First-principles data

Al4Mg8Ca in I4/mmm, tetragonal by DFT (r2SCAN) -> average Bader charge of Ca 1.31 e, average Bader charge of Mg 1.19 e, average Bader charge of Al -2.53 e
Sc4BSeS2 in I-4m2, tetragonal by DFT (r2SCAN) -> shear modulus 70.5 GPa, Young modulus 170 GPa, Poisson's ratio (μ) 0.21, ρ_calc 3.88 g cm⁻³, incompressibility K 96.2 GPa, A_U 0.30
C15b Ni4MgGd by DFT (r2SCAN) -> absorption cross section per particle volume (C_abs/V) for a small sphere immersed in water, 400 to 700 nm 20 μm²/μm³, absorption cross section per particle volume (C_abs/V) for a small sphere immersed in water, 700 to 1350 nm 4.1 μm²/μm³
Ag2GeO2F2 in C2/m, monoclinic by DFT (r2SCAN) -> electron effective mass 0.35 m_e
CsYCo2Br8 in C2/m by r2SCAN+U+rVV10 -> shortest Co–Br bond length 2.35 angstrom, shortest Y–Br bond length 2.77 angstrom, shortest Cs–Br bond length 3.62 angstrom
Ba2AuGaP in P21/m by r2SCAN+rVV10 -> worst-axis ρ_0λ 77.9 ×10⁻¹⁶ Ω m²
RuMgSi in P4/nmm, tetragonal by DFT (r2SCAN) -> density of states at the Fermi energy 0.39 per eV per atom
Ni5GeAs in P4/mmm, tetragonal by DFT (r2SCAN) -> bulk modulus B_0 192 GPa
C28H26N4O4 in P-1 by r2SCAN+rVV10 -> volume 9.5 A^3/atom
Al11AgO17 in Ama2, orthorhombic by DFT (r2SCAN) -> calculated dE_g^dir/d ln V -5.41 eV, incompressibility K 161 GPa
PdRuLiSi in F-43m, cubic by DFT (r2SCAN) -> Re ε_r at 633 nm wavelength -3.0, imaginary relative permittivity (2nk) at 633 nm 15
NiTiSc in Pnma, orthorhombic by DFT (r2SCAN) -> worst-axis ρ_0λ 30.7 ×10⁻¹⁶ Ω m²
Zn3Pt4Ba2Ge in P-4m2, tetragonal by DFT (r2SCAN) -> plasma frequency 4.19 eV, RMS Fermi velocity 5.06 ×10⁵ m/s, ρ_0 × λ 15.7 ×10⁻¹⁶ Ω m², ω_p,min 2.02 eV, maximum plasma frequency 4.93 eV, resistivity scaling figure of merit ρλ for the best axis 11.5 ×10⁻¹⁶ Ω m²
MgVC2O6 in R-3, rhombohedral by r2SCAN+U shifted to the HSE06 gap -> direct-transition absorption onset at α = 1 × 10⁴ cm⁻¹ 4.11 eV, calculated optical absorption onset relative to E_g 0.09 eV, direct-transition absorption onset at α = 10 × 10⁴ cm⁻¹ 4.80 eV, direct-transition absorption coefficient α(589 nm) 0.00 per μm, ideal solar cell efficiency η (thickness L = 0.5 μm, direct absorption) 0.0 %
Cu4NiHf in F-43m, cubic by DFT (r2SCAN) -> Fermi-level DOS including spin-orbit effects 0.35 per eV per atom, atomization energy per atom with SOC 4.52 eV per atom
SnRbCsS3 in C2/m, monoclinic by r2SCAN+rVV10 -> bulk modulus B_0 18 GPa